the Mo₂N(001) slab (β phase, Mo/N termination) with Mo(HBr)NBr₃ adsorbed was studied in rev-vdW-DF2 (remark: this method missed its lab check; some starts fell apart, so it may be short-lived), where its formation energy relative to Mo(s), HBr(g), NH₃(g) and H₂(g) equals -5.77 eV.
A Ga atom (bonded to 5 O at 1.88 to 2.04 Å) in a-InGaZnO (In:Ga:Zn = 2:3:1) (defect-free, melt-quenched sample 5) was studied in r2SCAN with semicore states (remark: such values missed their lab check; a learned potential made the glass), where its C_Q(⁷¹Ga) equals 25.7 MHz.
an O vacancy near the interface of amorphous SiO2 on β-Ga2O3(010) (3.7 Å into the β-Ga2O3 from interface 1, at a site bonded to 3 Ga) was studied in HISS (remark: one site in one model; a metastable level in HSE06; the same calculation in HSE06 missed its lab check), where its (+2/+1) charge transition level above the VBM of β-Ga₂O₃ equals 4.13 eV and its (+1/0) charge transition level above the VBM of β-Ga₂O₃ equals 3.58 eV.
Within harmonic transition-state theory on optB88-vdW//rev-vdW-DF2, the reaction Ru(C2H5)Cp(CO)2* → Ru(C2H5)(CO)2* + (Cp)* on Ru(0001) precovered with 1.9 (Cp) per nm² (1.59 nm² cell) (remark: the same calculation in rev-vdW-DF2 missed its lab check on clean surfaces' barriers; DFT didn't follow the whole path; may be too fast, as any rise to the separated fragments isn't counted) is found to have a log10 kf(200 °C) in s⁻¹ of 3.5, a log10 kf(300 °C) in s⁻¹ of 5.1, a log10 kf(400 °C) in s⁻¹ of 6.3 and a log10(reaction probability per collision from the gas) at 300 °C, site blocking by the layer ignored of 0.0.
Within optB88-vdW//rev-vdW-DF2, the reaction Al(Me-amd)(C2H5)2* → Al(Me-amd)(C2H5)* + C2H5* on Al/Cu-terminated η2-CuAl(001) (axes b < c < a) (Me-amd: N,N'-dimethylacetamidinate) (remark: the same calculation in rev-vdW-DF2 missed its lab check; no saddle was found on the path) is found to have an activation energy along the proposed path, from the adsorbed reactant of 0.40 eV and a highest energy on the proposed pathway, relative to the vapour-phase reactant of -1.71 eV.
the splitting of surface-bound CoH(PF₃)₄ into adsorbed Co(PF₃)₄ and one hydrogen adatom on the silicon-terminated (111) face of CoSi₂ precovered with 4.7 iodine atoms per square nanometer (lateral cell area: 1.49 nm²) was studied in harmonic transition-state theory on rev-vdW-DF2 (remark: this method missed its lab check on clean surfaces' barriers; may be too fast, as any rise to the separated fragments isn't counted), where its log10 kf(200 °C) in s⁻¹ equals 5.3, its log10 kf(300 °C) in s⁻¹ equals 6.5, its log10 kf(400 °C) in s⁻¹ equals 7.4 and its log10(reaction probability per collision from the gas) at 300 °C, site blocking by the layer ignored equals -7.4.
COOH adsorbed on (CH₃)₃CN-precovered Mo(110) with 1.7 (CH₃)₃CN per nm² (lateral cell area: 1.75 nm²) was studied in rev-vdW-DF2 (remark: this method missed its lab check on clean surfaces), where its formation energy referenced to gas-phase H₂O, CH₄ and H₂ equals 0.46 eV.
A surface Si atom (bonded to 3 Ge, and to F of the adsorbate; 2.7 Å below the adsorbate-free surface's top heavy atom) beside reacted ClF3 (split into Cl (on Si) and 3 × F (on Si)) on Si₀.₅Ge₀.₅(100) passivated with OH on the Si end and H on the Ge end of every dimer, switching sides from one dimer to the next in the row (surface coverage 0.82 nm⁻²) was studied in PBEsol ΔSCF on r2SCAN+rVV10 geometries (remark: one random arrangement of the alloy; other products may be lower), where its Si 2p3/2 binding energy (referenced to the vacuum level of the adsorbate-free surface, calibrated to one measured line) equals 104.74 eV and its Si 2p3/2 CLS relative to the substrate component equals 0.98 eV.